Simulation summary

r2SCAN run on hexagonal Hf (P6₃/mmc), 1/3[1̄21̄0](101̄0) slip, in-plane biaxial strain of +2% (positive = tensile) (remark: not checked against measurements) finished: unstable stacking fault energy (relaxed only along the normal) = 496 mJ/m², fraction of the slip at the energy's maximum (relaxed only along the normal) = 0.42, greatest restoring stress (relaxed only along the normal) = 5.99 GPa
RPBE//rev-vdW-DF2 run on splitting of chemisorbed AlH₃I into adsorbed AlH₂I and a hydrogen adatom on Al-terminated θ-CuAl₂(001) finished: activation barrier from the adsorbed reactant = 0.45 eV
r2SCAN+rVV10 run on (111) face of silicon with one hydrogen atom chemisorbed on each outermost atom, band of the bend of SiH bonded to three Si (6 modes per cell) at the reacting site after the step Si-H* + MoO2Cl2 → Si-MoO2Cl* + HCl, 1.2 nm² per periodic cell (remark: not checked against measurements; this method's intensities are noisy on Si and Ge, and weak ones by twofold or more; the product may have lower forms) finished: infrared intensity (per cell, field normal to the surface) = 0.2 km/mol
r2SCAN + transition-state theory with a kT/h prefactor run on normal Si-Si bond near the interface between nitrided SiO₂ and Si(001), 1.2 Å into the Si from interface 1, total charge 0, reaction: Si-Si + HCl → Si-Cl + H-Si (remark: one path at one site in one model; a route with other bond changes is lower; more than one step, with one saddle converged; not checked against measurements) finished: log10 of the zero-point-corrected forward rate per second (at 125 °C) = -7.0, log10 of the zero-point-corrected forward rate per second (at 400 °C) = 1.4, log10 of the zero-point-corrected reverse rate per second (at 125 °C) = -7.0, log10 of the zero-point-corrected reverse rate per second (at 400 °C) = 1.4
PBEsol run on Rh self-diffusion along the coincidence interface of Rh(111) with Si-terminated 3C-SiC(111), coincidence-site match of 4:3 surface cells, θ = 30°, SiC strain 0.7%, 0.7% (remark: the same calculation in r2SCAN missed its lab check; an idealized interface; may depend on the cell's width) finished: migration barrier of the Rh vacancy (along [-101]) = 1.67 eV, migration barrier of the Rh vacancy (along [1-21]) = 1.67 eV
r2SCAN run on (437̄3) twin boundary of hexagonal close-packed Ru (remark: not checked against measurements) finished: work of cleaving the perfect crystal on the boundary's planes = 7.13 J/m²
HSE06 run on an O vacancy in amorphous In-Ga-Zn oxide (In:Ga:Zn = 10:1:1), 177-atom sample no. 1, Fermi level at the conduction band minimum, against ½O2 (remark: a learned potential made the glass; not checked against measurements) finished: lowest formation energy plus long-range migration barrier (charge +2) = 2.80 eV
rev-vdW-DF2//r2SCAN+rVV10 run on α-cristobalite SiO2(101) with 4.9 single silanols per nm², etch step (*O)2HfF2 + HCl(g) → (*O)HfClF2···*OH (HCl adding across the Hf-O back bond; once the site has reacted with 1 HF; Hf in place of the reacting Si atom; the site also has a dative bond to *OH), 1.63 nm² cell (remark: not checked against measurements) finished: adsorption energy before reaction (negative if bound) = -0.38 eV, reaction energy (from the separated reactants to the product) = -0.45 eV, reaction energy (from the separated reactants to the product, at the best site found) = -0.59 eV
detailed balance with unit sticking on r2SCAN+rVV10//rev-vdW-DF2 run on SiI3CH2CHCH2 adsorbed on Si-terminated CoSi2(111) (remark: the same calculation in rev-vdW-DF2 missed its lab check on binding energies) finished: log10 of the desorption rate constant in s⁻¹ (200 °C) = 7.2, log10 of the desorption rate constant in s⁻¹ (300 °C) = 9.4, log10 of the desorption rate constant in s⁻¹ (400 °C) = 10.9
ωB97M-V//ωB97X-D3(BJ) run on gas-phase dissociation BH3(py)⁺ → BH3 + pyridine⁺, py: pyridine (remark: not checked against measurements) finished: dissociation energy at 0 K = 2.05 eV
RPBE run on a 3-atom Ni cluster on TiN(111), with a full layer of NH in the places of the next N, lowest form found, unreacted with the surface (remark: the same calculation in r2SCAN+rVV10 missed its lab check; rests on an intact structure that is metastable against reacting with the surface; a cluster reacted with the surface in this method; an idealized termination) finished: energy to detach one atom as an isolated adatom = 1.95 eV
r2SCAN-D4//ωB97X-D3(BJ) run on gaseous SbH2(OiPr), name: dihydrido(isopropoxo)antimony (remark: not checked against measurements) finished: vertical ionization energy = 9.26 eV, adiabatic electron affinity = 0.29 eV, anion vertical detachment energy = 1.61 eV
ωB97M-V//ωB97X-D3(BJ) run on the gas-phase ion-pair formation e⁻ + MoH2F → MoH2⁺ (rearranged) + F⁻ + e⁻ (remark: not checked against measurements) finished: thermochemical threshold energy at 0 K = 8.90 eV
PBEsol run on layered hexagonal (held flat) AlN with Zn on 16.7% of the cation sites and V on 8.33% of the cation sites, stress-free, one quasi-random Al36Zn8V4N48 cell (remark: not checked against measurements) finished: lattice constant a = 3.318 Å, lattice constant c = 4.231 Å
HSE06 ΔSCF on r2SCAN+rVV10 geometries run on gaseous phosphoryl chloride (POCl3), O atom (bonded to P), in the isolated-molecule limit finished: core-level O 1s binding energy (from the vacuum level, calibrated to one measured line) = 537.88 eV, core-level O 1s binding-energy shift (relative to O bonded to 2 H in gaseous H2O) = -2.02 eV
r2SCAN + T-matrix and Boltzmann transport run on wurtzite AlN (P63mc), interstitial O, neutral, averaged over directions (remark: this method missed its lab check) finished: threshold defect concentration (lowering the lattice thermal conductivity at 300 K by 10%) = 8.7e+18 cm⁻³, threshold defect concentration (lowering the lattice thermal conductivity at 300 K by 50%) = 1.4e+20 cm⁻³